DFT results

## Zr2Pd on 3C-SiC(110)
r2SCAN with HSE06 band edges results
remark: this method failed its lab check
electron barrier: 0.54 eV
hole barrier: 1.69 eV

## a-Si₀.₇Y₀.₃O₁.₃₅N₀.₃₄ deposited on GaN
r2SCAN with hybrid band edges results
remark: a learned potential made the glass; this method failed a lab check: barrier for electrons
electron barrier: 2.596 eV

## c-BN(110) with a TaV₂ overlayer
r2SCAN with HSE06 band edges results
remark: this method failed its lab check
electron barrier: 3.28 eV
hole barrier: 2.50 eV

## TiAl(101) bonded to rutile-type GeO₂(110)
r2SCAN+rVV10 with HSE06 band edges results
electron barrier: 0.47 eV

## Fm-3m Ca(111) on I-42d CdSiAs2(110)
r2SCAN+rVV10 with HSE06 band edges results
remark: this method failed a lab check: a barrier's change between two metals on one substrate
electron barrier: 0.52 eV
hole barrier: 0.93 eV

## Ir(111) bonded to Ca-terminated CaTiO₃(010)
r2SCAN+rVV10 with HSE06 band edges results
electron barrier: 1.62 eV

## GaAs(110) with a TiN overlayer
r2SCAN with HSE06 band edges results
remark: this method failed a lab check: a barrier's change between two contacts on one III–V crystal; this method failed a lab check: a barrier's change between two nitrides or other such compounds on Si or Ge
electron barrier: 0.43 eV
hole barrier: 0.79 eV
measured: TiN on GaAs: Schottky barrier for electrons = 0.61 eV (298 K, FATFET gate, oxygen-containing evaporated TiN film under Au, ideality factor 1.12, forward I-V)

## orthorhombic PtSi(100) on top of cubic InAs(110)
r2SCAN+rVV10 with HSE06 band edges results
remark: this method failed a lab check: a barrier's change between two metals on one substrate
electron barrier: -0.20 eV
hole barrier: 0.49 eV

## Pm-3m TmMg(100) on R-3m SrCeN2(10-14)
r2SCAN+rVV10 with HSE06 band edges results
remark: this method failed a lab check: a barrier's change between two metals on one substrate; 4f levels left out
electron barrier: 0.17 eV
hole barrier: 1.80 eV

## hexagonal TaB₂(101̄1) on top of monoclinic TiS₃(001)
r2SCAN+rVV10 with HSE06 band edges results
remark: this method failed a lab check: a barrier's change between two metals on one substrate
electron barrier: 0.07 eV
hole barrier: 1.02 eV

## InAs(100) with a Mg overlayer
r2SCAN with HSE06 band edges results
remark: this method failed a lab check: a barrier's change between two contacts on one III–V crystal; this method failed a lab check: a barrier's change between two nitrides or other such compounds on Si or Ge
electron barrier: -0.72 eV
hole barrier: 0.97 eV

## ZnO(0001) with an Au₃In overlayer
r2SCAN with HSE06 band edges results
remark: this method failed its lab check
electron barrier: -0.14 eV
hole barrier: 2.63 eV

## GaN(0001̄) with a TiAl overlayer
r2SCAN with HSE06 band edges results
remark: this method failed its lab check
electron barrier: 0.36 eV
hole barrier: 2.79 eV

## BAs(001) with a FeB₄ overlayer
r2SCAN with HSE06 band edges results
remark: this method failed its lab check
electron barrier: 1.17 eV
hole barrier: 0.59 eV

## c-BN(110) with an ErBi overlayer
r2SCAN with HSE06 band edges results
remark: this method failed its lab check; 4f levels left out
electron barrier: 2.35 eV
hole barrier: 3.44 eV

## a-Zr₀.₉La₀.₁O₁.₉₅ deposited on SiGe
r2SCAN with hybrid band edges results
remark: a learned potential made the glass; this method failed its lab check
electron barrier: 1.502 eV
hole barrier: 3.181 eV

## CoSi2 on AlP(001)
r2SCAN with HSE06 band edges results
remark: this method failed a lab check: a barrier's change between two contacts on one III–V crystal; this method failed a lab check: a barrier's change between two nitrides or other such compounds on Si or Ge
electron barrier: 0.93 eV
hole barrier: 1.33 eV

## AlSb(001) with a La overlayer
r2SCAN with HSE06 band edges results
remark: this method failed a lab check: a barrier's change between two contacts on one III–V crystal; this method failed a lab check: a barrier's change between two nitrides or other such compounds on Si or Ge
electron barrier: 0.43 eV
hole barrier: 1.14 eV

## a-Si₀.₉Ca₀.₁O₁.₉ deposited on 4H-SiC
r2SCAN with hybrid band edges results
remark: a learned potential made the glass; this method failed a lab check: barrier for electrons
electron barrier: 2.841 eV

## Fe(110) bonded to SrSnO₃(001)
r2SCAN+rVV10 with HSE06 band edges results
remark: the interface didn't stay intact
electron barrier: 0.02 eV

## Ga₂AsP(110) with an Ir₂Si overlayer
r2SCAN with HSE06 band edges results
remark: this method failed its lab check
electron barrier: 0.76 eV
hole barrier: 1.05 eV

## Pm-3m TbZn(110) on Fd-3m La2Zr2O7(110)
r2SCAN+rVV10 with HSE06 band edges results
remark: this method failed a lab check: a barrier's change between two metals on one substrate; 4f levels left out
electron barrier: 1.16 eV
hole barrier: 4.39 eV

## orthorhombic TiSi(110) on top of tetragonal AgGaTe₂(110)
r2SCAN+rVV10 with HSE06 band edges results
remark: this method failed a lab check: a barrier's change between two metals on one substrate
electron barrier: 0.48 eV
hole barrier: 0.58 eV

## AlGaN₂(0001) with a ScNi overlayer
r2SCAN with HSE06 band edges results
remark: this method failed its lab check
electron barrier: 0.89 eV
hole barrier: 3.29 eV